DFT results

compound & case & method & remark & result \\
\hline
(001)-oriented monoclinic HfO$_2$ with an aminated surface of 3.8 NH$_2$ bridges and 3.8 OH bridges per nm² & reaction Mo(CO)6 → MoC6O6* (in which its C bonds to the surface's O), supercell area 1.06 nm², p$_{gas}$ = 10 Pa & transition-state theory on optB88-vdW//r2SCAN+rVV10 & r2SCAN+rVV10 missed its lab check on sticking probabilities; the slab has a lower form; with estimated vibrations & log10 k$_{fwd}$ (k$_{fwd}$ in s⁻¹, adsorbed reactant) at 250 °C 5.7 \\
amorphous MoO3 with 4.1 OH per nm² (a model of molybdenum's native oxide) & reaction O-H* + MoO2Cl2 → O-MoO2Cl* + HCl at a full inhibitor layer of ethanol (bound by EtOH + OH* → C2H5O* + H2O; 3.4 per nm²), 1.46 nm² cell, gas at 10 Pa & transition-state theory on HSE06-D3(BJ)//r2SCAN+rVV10 & not checked against measurements; from a constrained structure, not a true saddle; one patch of a glass that a learned potential made; with estimated vibrations & log10 k$_{fwd}$ (k$_{fwd}$ in s⁻¹, adsorbed reactant) at 400 °C 3.9 \\
dried amorphous SiO2, with strained, exposed Si and 1.4 free OH per nm² & reaction O-H* + Mo(PhEt)2 → O-Mo(PhEt)(PhEt·H)* (Mo(PhEt)2 = bis(ethylbenzene)molybdenum), 1.45 nm² cell, gas at 10 Pa & transition-state theory on optB88-vdW//r2SCAN+rVV10 & r2SCAN+rVV10 missed its lab check on sticking probabilities; a lower path may exist; one patch of a glass that a learned potential made; the slab has a lower form; with estimated vibrations & log10 k$_{fwd}$ (k$_{fwd}$ in s⁻¹, adsorbed reactant) at 250 °C -1.3 \\
TiN(111) covered by a complete O layer continuing the N sublattice, with H on one third of the O atoms & reaction C5H13O2Si* + H2 → C5H14O2Si + H* at a full inhibitor layer of trimethoxy(propyl)silane (bound by Si(nPr)(OMe)3 + H* → SiC5H13O2* + CH4O; 1.8 per nm²), supercell area 1.62 nm², p$_{gas}$ = 10 Pa & transition-state theory on rev-vdW-DF2//r2SCAN+rVV10 & r2SCAN+rVV10 missed its lab check on layers' densities and losses; a lower path may exist; with estimated vibrations & log10 k$_{fwd}$ (k$_{fwd}$ in s⁻¹, adsorbed reactant) at 250 °C -16.6 \\